Q: What does HSE06 give for a boron-vacancy complex (VC–BC) in diamond (C) (charge 0, spin 1/2, about Cs symmetry, nucleus: C with 4 C at 1.54 to 1.56 Å, 2.44 Å from the atom with the most spin, mean of 2 alike, the higher in isotropic coupling's size of 2 such) (remark: may be spin-contaminated)?
A: The carbon-13 contact hyperfine coupling is 24.7 MHz, the axial component b of the carbon-13 hyperfine tensor (A∥ = a + 2b) is 3.84 MHz, the net unpaired spin inside the atomic Voronoi polyhedron is 0.029 electrons, the s-projected spin magnetization within the atom's PAW sphere is 0.004 electrons and the local p-channel spin population (PAW-sphere projection) is 0.019 electrons.

Task: estimate the r2SCAN result for an O atom (bonded to 3 In and 1 Zn; 4.00 Å from the defect) at an O vacancy holding one H (charge -1; as H on metal; the missing O was bonded to 1 In, 1 Ga and 1 Zn; nearest metals Ga at 1.4 Å, In at 1.7 Å, Zn at 2.2 Å, Zn at 3.3 Å and In at 3.5 Å) in InGaZnO$_4$ in the amorphous state (remark: not checked against measurements; a learned potential made the glass; metals trap two of the electrons, and in HSE06 such forms are almost never as stable as charge +1; without the cell's charged background, about 0.2 eV higher per unit of positive charge; with the core hole its sign may differ).
Answer: ΔE$_B$(O 1s, initial state) with respect to the pristine-film O average 0.15 eV and change in the atom's initial-state O 1s binding energy on introducing the defect 0.07 eV